Task: estimate the DFT (PBE) result for purple plague (AuAl2) (Fm-3m) (-1.5% uniaxial strain along [001]) (remark: without LO-TO splitting).
Answer: highest optical phonon frequency at Γ 271 1/cm

Q: What does DFT (PBEsol) give for Cu₃Al₂ (No. 12)?
A: The mean atomic volume is 12.7 Å³/atom.

Task: estimate the optB88-vdW result for Ti3SiO8 (C2/m).
Answer: directionally averaged hole effective mass (harmonic mean) 2.235 m_e

Task: estimate the DFT (LDA) result for ordered ZnS₀.₇₅Se₀.₂₅ (No. 6) (uniaxial strain ε = -0.75% along [001]).
Answer: mean atomic volume 19.3 Å³/atom

Q: What does PBE+U give for BaCr₂P₄O₁₄ (No. 2)?
A: The cell parameter a is 6.238 Å, the unit-cell parameter b is 6.288 Å and the lattice constant c is 7.949 Å.

Task: estimate the MACE-MPA-0 (machine-learned potential) result for HfZrTi2O8 (Pmm2) (+3% shear strain between [001] and [010]).
Answer: E_strained − E_unstrained 0.806 meV/atom and shearing stress 0.786 GPa

Q: What does PBE+D3 give for InBP₂ (No. 160) (biaxially strained by +2% in the (0001) plane)?
A: The E_strained − E_unstrained is 6.139 meV/atom and the average of the two in-plane principal stresses (tension taken as positive) is 2.775 GPa.

Q: What does MACE-MPA-0 (machine-learned potential) give for NbMoN₂ (No. 123)?
A: The E_form is -0.49 eV/atom.